Simulation summary

ordered AlP₀.₆As₀.₄ (space group No. 160), +1.2% biaxial strain in the (0001) plane | PET-OMat-S (machine-learned potential) | energy difference ΔE with respect to the unstrained lattice 3.197 meV/atom | mean in-plane normal stress in the tension-positive convention 1.930 GPa
SeS2 (space group C2), +1% uniaxial strain along [010] | r2SCAN+D3(BJ) | energy difference ΔE with respect to the unstrained lattice 0.021 meV/atom | uniaxial stress σ (positive in tension) 0.074 GPa
lithium magnesium zinc nitride (Li₂MgZnN₂) (space group No. 160), +3% shear strain between [11-20] and [1-100] | r2SCAN+D4 | energy difference ΔE with respect to the unstrained lattice 2.572 meV/atom | shear stress τ 2.809 GPa
Ga₅PAsSb₃ (space group No. 160), +1.5% uniaxial strain along [11-20], other dimensions held | PBE0 | energy difference ΔE with respect to the unstrained lattice 2.250 meV/atom | uniaxial stress σ (positive in tension) 1.808 GPa
hafnium orthosilicate (HfSiO₄) (space group No. 141), +1% biaxial strain in the (001) plane | DFT-LDA | energy difference ΔE with respect to the unstrained lattice 2.623 meV/atom | mean in-plane normal stress in the tension-positive convention 4.308 GPa
Cu₂GeS₂Te (space group No. 44), -2% uniaxial strain along [010] | DFT (PBEsol) | energy difference ΔE with respect to the unstrained lattice 2.532 meV/atom | uniaxial stress σ (positive in tension) -1.999 GPa
Mn₂CoAl intermetallic (space group No. 216), -3% biaxial strain in the (110) plane | PET-OMat-S+D3(BJ) (machine-learned potential) | energy difference ΔE with respect to the unstrained lattice 30.44 meV/atom | mean in-plane normal stress in the tension-positive convention -15.47 GPa
chalcopyrite copper indium sulfide (space group No. 122), +3% biaxial strain in the (001) plane | r2SCAN+D3(BJ)-ATM | energy difference ΔE with respect to the unstrained lattice 8.038 meV/atom | mean in-plane normal stress in the tension-positive convention 2.007 GPa
barium hafnium oxide (Ba₃Hf₂O₇) (space group No. 139), +0.75% biaxial strain in the (100) plane | r2SCAN meta-GGA | energy difference ΔE with respect to the unstrained lattice 1.590 meV/atom | mean in-plane normal stress in the tension-positive convention 2.097 GPa
BaCa₄Cd intermetallic (space group No. 123), +3% biaxial strain in the (001) plane | DFT-LDA (remark: doubtful) | energy difference ΔE with respect to the unstrained lattice 5.187 meV/atom
magnesium metastannate (MgSnO₃) (space group No. 11), -3% biaxial strain in the (001) plane | r2SCAN+D3(BJ) | energy difference ΔE with respect to the unstrained lattice 11.66 meV/atom | mean in-plane normal stress in the tension-positive convention -4.752 GPa
NbIrCo intermetallic (space group No. 194), +2.4% uniaxial strain along [11-20] | PET-OMat-S (machine-learned potential) | energy difference ΔE with respect to the unstrained lattice 7.851 meV/atom | uniaxial stress σ (positive in tension) 7.405 GPa
Ruddlesden-Popper Ba₂ZrO₄, +2% uniaxial strain along [100], other dimensions held | PET-MAD-S 1.6 (machine-learned potential) | energy difference ΔE with respect to the unstrained lattice 4.333 meV/atom | uniaxial stress σ (positive in tension) 4.003 GPa
CdMgSSe (space group No. 160), +0.75% biaxial strain in the (0001) plane | DFT (PBEsol) | energy difference ΔE with respect to the unstrained lattice 0.807 meV/atom | mean in-plane normal stress in the tension-positive convention 0.679 GPa
SrAlGaB₂O₇ (space group No. 146), -1.5% biaxial strain in the (0001) plane | DFT (PBEsol) | energy difference ΔE with respect to the unstrained lattice 3.469 meV/atom | mean in-plane normal stress in the tension-positive convention -2.598 GPa
GaGeP (space group No. 156), +4.5% shear strain between [0001] and [11-20] | r2SCAN+D3(BJ) | energy difference ΔE with respect to the unstrained lattice 6.758 meV/atom | shear stress τ 2.306 GPa
Sn₄Si₃C (space group No. 156), +1.5% biaxial strain in the (0001) plane | GFN1-xTB (tight binding) | energy difference ΔE with respect to the unstrained lattice 2.508 meV/atom | mean in-plane normal stress in the tension-positive convention 1.250 GPa
cadmium mercury zinc sulfide (Cd₂Hg₂ZnS₅) (space group No. 119), -1.5% biaxial strain in the (001) plane | PET-OMat-S (machine-learned potential) | energy difference ΔE with respect to the unstrained lattice 1.809 meV/atom | mean in-plane normal stress in the tension-positive convention -0.787 GPa
hexagonal zinc telluride (space group No. 186), +3.6% shear strain between [11-20] and [0001] | MACE-MPA-0 (machine-learned potential) | energy difference ΔE with respect to the unstrained lattice 2.146 meV/atom | shear stress τ 0.636 GPa
WO3 (space group P4/nmm), -2.4% biaxial strain in the (100) plane | MS-PBEl | energy difference ΔE with respect to the unstrained lattice 13.14 meV/atom | mean in-plane normal stress in the tension-positive convention -6.094 GPa
zinc-blende GaSb (space group F-43m), +6.75% shear strain between [110] and [001] | r2SCAN meta-GGA | energy difference ΔE with respect to the unstrained lattice 17.74 meV/atom | shear stress τ 2.903 GPa
indium gallium phosphide (In₂GaP₃) (space group No. 156), -1.5% biaxial strain in the (0001) plane | PBEsol+D3(BJ) | energy difference ΔE with respect to the unstrained lattice 5.487 meV/atom | mean in-plane normal stress in the tension-positive convention -2.435 GPa
Sr3Ca3GeO8 (space group C2/m), +3% biaxial strain in the (001) plane, other dimensions held | DFT (PBEsol) | energy difference ΔE with respect to the unstrained lattice 19.89 meV/atom | mean in-plane normal stress in the tension-positive convention 6.452 GPa
monocalcium aluminate (CaAl₂O₄) (space group No. 11), +2.4% uniaxial strain along [100] | r2SCAN meta-GGA | energy difference ΔE with respect to the unstrained lattice 7.179 meV/atom | uniaxial stress σ (positive in tension) 9.148 GPa
zirconium dialuminide (ZrAl₂) (space group No. 191), -3% uniaxial strain along [1-100] | vdW-DF3-opt2 (remark: doubtful) | energy difference ΔE with respect to the unstrained lattice 9.140 meV/atom
MgBe₂SeS₂ (space group No. 9), +1.2% uniaxial strain along [001] | r2SCAN meta-GGA | energy difference ΔE with respect to the unstrained lattice 0.826 meV/atom | uniaxial stress σ (positive in tension) 1.236 GPa
NaAgYInI₆ (space group No. 146), +2% biaxial strain in the (0001) plane | r2SCAN meta-GGA | energy difference ΔE with respect to the unstrained lattice 2.219 meV/atom | mean in-plane normal stress in the tension-positive convention 0.449 GPa
potassium sodium bismuth bromide (KNa₂BiBr₆) (space group No. 146), +0.8% biaxial strain in the (0001) plane | r2SCAN meta-GGA | energy difference ΔE with respect to the unstrained lattice 0.329 meV/atom | mean in-plane normal stress in the tension-positive convention 0.193 GPa
ordered Zr₀.₇₅Ti₀.₂₅O₂ (space group No. 215), +1.6% biaxial strain in the (001) plane, other dimensions held | rigid-ion Morse (force field) | energy difference ΔE with respect to the unstrained lattice 10.57 meV/atom | mean in-plane normal stress in the tension-positive convention 9.136 GPa
hexagonal cadmium telluride, +1.5% biaxial strain in the (11-20) plane, other dimensions held | Stillinger-Weber (force field) | energy difference ΔE with respect to the unstrained lattice 3.130 meV/atom | mean in-plane normal stress in the tension-positive convention 0.944 GPa
hafnium zirconium titanium oxide (Hf₂ZrTiO₈) (space group No. 35), +1.2% biaxial strain in the (001) plane | r2SCAN+rVV10 | energy difference ΔE with respect to the unstrained lattice 4.066 meV/atom | mean in-plane normal stress in the tension-positive convention 4.449 GPa
BaPdZn2Si (space group I4mm), +3% shear strain between [110] and [001] | SevenNet-l3i5 (machine-learned potential) | energy difference ΔE with respect to the unstrained lattice 1.735 meV/atom | shear stress τ 0.865 GPa